Within r2SCAN, intermetallic HfVFe [Imma, orthorhombic] is found to have an Im ε$_{inter}$ at ħω = 3 eV of 17 and an Im ε$_{inter}$ at ħω = 5 eV of 8.0.
PdPtSi$_2$ (palladium platinum silicide) [P2$_1$/m, monoclinic] was studied in r2SCAN, where its ħω_p (intraband, unscreened) equals 4.98 eV, its smallest principal Drude plasma energy ħω_p equals 4.34 eV, its energy of the lowest plasmon mode equals 20.06 eV, its percentage of solar radiation absorbed by an opaque slab equals 48 %, its visible light transmittance of a 10 nm film equals 29 % and its hyperbolic bandwidth equals 0.00 eV.
DyCo(CN)$_6$ [P6$_3$/mmc, hexagonal] was studied in r2SCAN shifted to the HSE06 gap (remark: 4f levels left out), where its absorption threshold for vertical transitions at α = 1 μm⁻¹ equals 6.39 eV, its computed optical absorption onset relative to E$_g$ equals 0.29 eV, its absorption threshold for vertical transitions at α = 10 μm⁻¹ equals 6.56 eV, its direct absorption coefficient at 589 nm equals 0.00 per μm and its ideal solar conversion efficiency of a 0.5 micron thick PV cell without phonon-assisted absorption equals 0.0 %.
intermetallic Ti$_2$RhPd [I4/mmm, tetragonal] was studied in r2SCAN, where its density of states at the Fermi level equals 0.87 per eV per atom.